Calculated properties

We ran PBE0-D3(BJ) on r2SCAN+rVV10 geometries on the reaction Y-O + NH3 → Y-NH2 + H-O of one molecule with one Y-O bond in Y₂O₃ in the amorphous state (attack on the Y of an YO6 unit at one 2.19 Å bond chosen for a low saddle point, leaving O shared by 3 Y at 113° and 124° to that bond) (remark: a learned potential made the glass) and found that its calculated Eg (Γ point, unreacted cell without the molecule) is 5.98 eV and its calculated Eg (supercell, Γ, pre-reaction complex) is 5.90 eV.
We ran DD-RSH-CAM on Br incorporated on the Te sublattice (Br_Te) in ordered Mg₀.₇₅Cd₀.₂₅Te (P4̄3m, no. 215) (alloy with an ordered atomic arrangement) (remark: this method missed its lab check) and found that its most positive thermodynamically stable charge state is 1 e and its lowest charge state that is stable is -1 e.
When the etch step (*O)2SiF2 + HF(g) + HF(g) → (*O)SiF3 + *OH + HF(g) (HF breaking the Si-O back bond, with a second HF as the proton's relay; once the site has reacted with 1 HF) on α-cristobalite SiO2(101) with 4.9 NH2 per nm² (1.63 nm² cell) is calculated with r2SCAN+rVV10 (remark: not checked against measurements; a better way to the gas may need less; the surface is metastable, as it has a lower form), the desorption energy of the gas-phase product is 0.55 eV.
When Pt incorporated on the Zn sublattice (Pt_Zn) in cubic zinc selenide (atoms exchanged with reservoirs of the pure elements) is calculated with rev-vdW-DF2 with HSE06 band edges (remark: not checked against measurements), the formation energy (EF = Eg/2) is 2.87 eV and the energetically most favorable charge state, Fermi level halfway between VBM and CBM is 0.00 e.
We ran RPBE on the N-vacancy pair (Nᵢ–Vac_Mo) in Mo₅Si₃ (pentamolybdenum trisilicide) (I4/mcm, no. 140) (vacancy on the 16k Mo site, in a hole beside the vacant site) (remark: not checked against measurements) and found that its ΔEf relative to the most stable N site (Mo-rich limit set by E_f = 0 for a native defect) is 1.66 eV, its ΔEf relative to the most stable N site (Si-rich limit set by E_f = 0 for a native defect) is 0.69 eV and its relative formation energy of N (most stable site = 0) at chemical potentials midway between the two limits is 0.83 eV.
When a free-standing 0.87 nm diameter [110] nanowire of Co (cobalt) (Fm3̄m, no. 225) (14 atoms per period) is calculated with DFT-PBEsol (remark: a lower magnetic state may have been missed), the largest atomic moment, m_max is 1.80 μ_B, the minimum atomic magnetic moment m_min (negative when opposite to the largest moment) is 1.63 μ_B and the Σμ_i over all atoms in the 14-atom cell is 24.00 μ_B.
We ran harmonic transition-state theory on RPBE//rev-vdW-DF2 on the AlBrI* → AlI* + Br* step on Al-terminated D0₂₃-ZrAl₃(110) and found that its base-10 logarithm of the forward reaction rate constant in s⁻¹ at 200 °C is 9.9, its base-10 logarithm of the forward reaction rate constant in s⁻¹ at 300 °C is 10.3, its base-10 logarithm of the forward reaction rate constant in s⁻¹ at 400 °C is 10.7 and its log10 kb (s⁻¹ per site, unit coverages) at 300 °C is 10.6.
We ran DFT-HSE06 on the Mg-Mg pair (Mg_Al–Mg_Al) in α-alumina (R3̄c, no. 167) (charge -1, spin 1/2, about C1 symmetry, nucleus: Al with 6 O at 1.83 to 1.95 Å, 1.95 Å from the atom with the most spin) and found that its ²⁷Al quadrupolar coupling constant is 2.45 MHz, its quadrupolar asymmetry parameter ηQ is 0.69, its local spin population from Voronoi analysis is -0.006 electrons, its integrated s spin density inside the atomic PAW sphere is -0.002 electrons, its l = 1 component of the spin population in the atom's PAW sphere is -0.003 electrons and its d contribution to the site's PAW-sphere spin magnetisation is -0.002 electrons.
When Rh(C₂H₄) on Rh(100) is calculated with rev-vdW-DF2, the adsorbate net charge from Bader charge analysis is 0.08 e, the work function change upon adsorption at one adsorbate per 1.16 nm² is -0.52 eV and the upper end of the adsorbate's harmonic vibrational spectrum is 3108 cm^-1.
When the abstraction saddle point of the gas-phase reaction HfI₄ + SiCl₃ → HfI₃ + SiCl₃I (doublet reaction channel) is calculated with ωB97X-D3(BJ), the magnitude of the imaginary wavenumber is 130 cm^-1, the sum of Hirshfeld atomic charges Σq over the fragment from reactant 1 is -0.01 e and the integrated spin density on the atoms of reactant 1 is 0.64.
We ran transition-state theory with Eckart tunneling on r2SCAN-D4//ωB97X-D3(BJ) on the vapor-phase conversion of Rh(CH₂CHCH₂)(CO) into Rh(CH₂CHCH₂)(SiH₂Cl)Cl(CO) via SiH₂Cl₂ oxidative addition (remark: the same calculation in ωB97M-V missed its lab check on rates; part of the path wasn't followed, so the barrier may be higher; a lower saddle may exist; overstated, as the saddle lies below the reactants; may be far slower at low pressure) and found that its log10 of the high-pressure-limit rate constant (cm³ molecule⁻¹ s⁻¹) at 100 °C is -9.6, its log10 of the high-pressure-limit rate constant (cm³ molecule⁻¹ s⁻¹) at 200 °C is -9.5, its log10 of the high-pressure-limit rate constant (cm³ molecule⁻¹ s⁻¹) at 300 °C is -9.6 and its log10 of the high-pressure-limit rate constant (cm³ molecule⁻¹ s⁻¹) at 400 °C is -10.1.
When Sc:HfO₂ in the antipolar Pbca phase, 12.5 cation% Sc, with compensating V_O on 3.12% of O sites (Hf₂₈Sc₄O₆₂ SQS supercell, one configuration, matched to the polar phase's (111) plane at +2% biaxial strain, own lowest-energy orientation) is calculated with HSE06 on r2SCAN+rVV10 geometries (remark: not checked against measurements), the top of the occupied states relative to that of the polar orthorhombic Pca2_1 film, anion-aligned is -0.10 eV and the conduction band edge relative to that of the polar Pca21 film, with levels aligned at the anions is 0.12 eV.
We ran G0W0@ωB97X-D3(BJ)//ωB97X-D3(BJ) on gaseous Nb(SiMe3)Cl4 (name: tetrachloro(trimethylsilyl)niobium) (remark: not checked against measurements) and found that its ionisation energy of occupied level 1, counted from the highest, degenerate levels grouped is 9.0 eV, its ionisation energy of occupied level 2, counted from the highest, degenerate levels grouped is 11.0 eV, its ionisation energy of occupied level 3, counted from the highest, degenerate levels grouped is 11.2 eV, its ionisation energy of occupied level 4, counted from the highest, degenerate levels grouped is 11.4 eV, its ionisation energy of occupied level 5, counted from the highest, degenerate levels grouped is 11.5 eV and its ionisation energy of occupied level 6, counted from the highest, degenerate levels grouped is 11.8 eV.
When vanadium diffusion by exchange with a vacancy in AlIr (Pm3̄m, no. 221) (substitutional on the Al site, paired with V_Al) is calculated with PBEsol on r2SCAN geometries (remark: not checked against measurements), the solute–vacancy binding energy (positive = attractive) is 0.02 eV.
When one P atom on free-standing monolayer h-BN, single B vacancy with 3 rim atoms replaced by O is calculated with rev-vdW-DF2 on r2SCAN+rVV10 geometries (remark: r2SCAN+rVV10 missed the one such barrier measured; bonds of the sheet break open; partly strain, at r2SCAN+rVV10's lattice constant), the transition-state energy for permeation relative to the free atom is 1.77 eV and the penetration TS energy referenced to an adatom on the defect-free sheet is 1.93 eV.
When the reaction Hf(CH3COO)2* + Cl* + CH3COOH(g) → Hf(CH3COO)3* + HCl(g) at a top Hf atom (originally bonded to 4 O and 3 Cl) on surface-chlorinated monoclinic HfO₂(1̄11) (Cl coverage: 9.2 atoms/nm²) (1.31 nm^2 surface supercell) is calculated with RPBE//r2SCAN+rVV10 (remark: not checked against measurements; includes the strain of a crowded layer; may include a rearrangement of the surface), the ΔE_rxn for the ligand-uptake step is -0.28 eV.
When La on Zr's site next to Sr on Hf's site in HfZrO4 (Pc) (polar orthorhombic phase, Hf and Zr in alternate (001) planes, charge -1, atom: Sr with 7 O at 2.31 to 2.50 Å, part of the defect) is calculated with r2SCAN ΔSCF (remark: such values missed their lab check, which had only other elements), the Sr 3d core-level binding energy shift relative to substitutional Sr on the Hf site in charge state -2 is 0.65 eV, the initial-state Sr 3d binding-energy shift with respect to the Sr_Hf defect with charge -2 is 0.66 eV and the final-state screening term in ΔEB(Sr 3d) relative to Sr_Hf(q = -2) is -0.01 eV.
When a single Ni adatom at a close-packed step of W(110) is calculated with transition-state theory on r2SCAN+rVV10 (remark: this method missed its lab check on barriers; the slab's magnetism may be an artefact), the jump rate per path parallel to the step at its foot, 25 °C is 780 s⁻¹, the jump rate per path parallel to the step at its foot, 100 °C is 70000 s⁻¹, the jump rate per path parallel to the step at its foot, 250 °C is 1.2e+07 s⁻¹ and the jump rate per path parallel to the step at its foot, 400 °C is 2e+08 s⁻¹.
We ran PBEsol on r2SCAN geometries on an excess Bi atom dissolved in porous OSG (SiCOH) at two methyl groups per three Si (Fermi energy at midgap) (remark: not checked against measurements; the glass is a bond-switching model) and found that its most stable charge state is 0.00 e.
We ran DFT-r2SCAN on a Zn atom (bonded to 4 O; 2.40 Å from the defect) at an O vacancy holding two H (charge +2; as one H on metal and a hydroxyl; the missing O was bonded to 2 Ga and 1 Zn; nearest metals Ga at 1.7 Å, Ga at 1.9 Å, Zn at 2.3 Å, Zn at 2.7 Å and Ga at 3.4 Å) in amorphous Ga-Zn-O with Ga:Zn = 1:1 (remark: not checked against measurements; a learned potential made the glass; without the cell's charged background, about 0.2 eV higher per unit of positive charge; with the core hole its sign may differ) and found that its initial-state Zn 1s core-level binding energy shift relative to the Zn average in the defect-free film is 0.64 eV and its initial-state chemical shift of the Zn 1s XPS binding energy from the same atom's defect-free value is 0.21 eV.
When a polar orthorhombic Hf₀.₅Zr₀.₅O₂(001) thin film (space group Pca2_1) with silicon-terminated MoSi₂(001) top and bottom electrodes shorted together (8 cation planes thick, ordered alloy, tetragonal MoSi2 strained to fit the film, abrupt single-domain model, polarization counted from cubic fluorite) is calculated with TASK on r2SCAN+rVV10 geometries (remark: not checked against measurements), the internal electric field along the film normal (positive along the polarization) is 6.1 MV/cm.
When AlLuSi (Cmcm, no. 63) is calculated with DFT-HSE06 (remark: not checked against measurements), the Sharvin conductance per unit area through the (001) plane is 0.363 ×10¹⁵ S/m², the Sharvin conductance per unit area through the (100) plane is 0.527 ×10¹⁵ S/m², the Sharvin conductance per unit area through the (010) plane is 0.289 ×10¹⁵ S/m², the Sharvin conductance per unit area through the (110) plane is 0.500 ×10¹⁵ S/m², the Sharvin conductance per unit area through the (101) plane is 0.471 ×10¹⁵ S/m² and the Sharvin conductance per unit area through the (011) plane is 0.358 ×10¹⁵ S/m².
We ran optB88-vdW//rev-vdW-DF2 on CH3CH2OH adsorbed on Ru(0001) precovered with 9.8 CO per nm² (1.02 nm² cell) (remark: the same calculation in rev-vdW-DF2 missed its lab check on clean surfaces) and found that its E_ads (negative if bound) is -1.18 eV and its change in E_ads with respect to the pristine surface (positive = less strongly bound) is -0.30 eV.
When C on Si's site next to C on Si's site in diamond cubic Si (Fd-3m) (net spin 1 μB at charge -1 and 0 μB at charge -2) is calculated with DFT-r2SCAN (remark: the pair isn't bound at some charges; from an extrapolated curve; such barriers missed their lab check, and real ones can be far lower), the height of the crossing point above the initial-state minimum in the configuration coordinate diagram, hole capture at q = -2 is 1.47 eV.
When Al_Hf point defect close to the interface of amorphous HfO₂ on amorphous Al₂O₃ (site in the amorphous HfO₂ film, 5.5 Å off interface 2, CN = 6 (O)) is calculated with DFT-HSE06 (remark: one site in one model; this method missed its lab check), the a_iso (17O, atom with the most spin, q = 0) is -62.1 MHz.
When Ir incorporated on the Ge sublattice (Ir_Ge) in rutile germanium dioxide (best-case growth conditions for incorporation, μ_Ir = -0.66 eV and μ_Ge = -3.25 eV with the elemental standard states as zero) is calculated with r2SCAN with HSE06 band edges (remark: the defect may not keep this charge in a larger cell; not checked against measurements), the defect formation energy of the +3 charge state for EF at the valence band edge is -1.40 eV.
When the reaction Mg(SCH3)* + Cl* → Mg vacancy + MgCl(SCH3)(g) at a top Mg atom (originally bonded to 5 Cl) on (101̄4) surface of MgCl₂ (1.56 nm^2 surface supercell) is calculated with RPBE//r2SCAN+rVV10 (remark: not checked against measurements), the energy required for desorption of the etch product is 2.01 eV.
When monolayer WS2 on a polar monolayer of α-In2Se3 (√7×√7 on 2×2 cells, rotated by 19°, the polar layer strained to fit, the polar layer's dipole towards WS2, which lies on its fourfold side) is calculated with HSE06-D3(BJ) on r2SCAN+rVV10 geometries (remark: not checked against measurements), the step in the planar-averaged electrostatic potential, upper vacuum minus lower is 1.331 V.
We ran DFT-HSE06 on Si on Zr's site next to interstitial O in monoclinic ZrO2 (P21/c) (charge -1, spin 1/2, about C1 symmetry, nucleus: Zr with 8 O at 2.07 to 2.40 Å, 2.26 Å from the atom with the most spin) (remark: this charge is never the stable one) and found that its quadrupole interaction constant eQV_zz/h for zirconium-91 is 19.4 MHz, its quadrupolar asymmetry parameter ηQ is 0.54, its local spin population from Voronoi analysis is -0.011 electrons, its integrated s spin density inside the atomic PAW sphere is -0.002 electrons, its l = 1 component of the spin population in the atom's PAW sphere is -0.001 electrons and its d contribution to the site's PAW-sphere spin magnetisation is -0.007 electrons.
We ran r2SCAN+rVV10 on wurtzite ZnO co-doped with Na (8.33% of cation sites) and B (8.33% of cation sites) (stress-free, Zn₄₀Na₄B₄O₄₈ SQS supercell, one configuration) and found that its crystal density is 5.265 g/cm3, its effective polar phonon frequency normal to the c axis is 388 cm^-1 and its effective polar phonon frequency along c is 368 cm^-1.
When an O atom (bonded to 1 In and 2 Ga at 1.83 to 2.20 Å) in amorphous phase of In-Ga-Zn-O with 1:4:1 cation stoichiometry (no defects, quench #6) is calculated with DFT-r2SCAN (remark: such values missed their lab check; a learned potential made the glass), the ¹⁷O NMR quadrupolar coupling parameter C_Q is 5.23 MHz and the ηQ is 0.26.
When a Si vacancy near the interface of SiO2 on Si0.5Ge0.5(001) strained to Si (0.9 Å into the Si0.5Ge0.5 from interface 1, at a site bonded to 1 Ge + 2 O + 1 Si, Fermi level at the VBM of Si0.5Ge0.5, against Si) is calculated with HISS (remark: one site in one model; the defect moves or rebonds away from this site; not converged with the cell's size; not checked against measurements), the formation energy for a defect charge of 0 is 1.13 eV.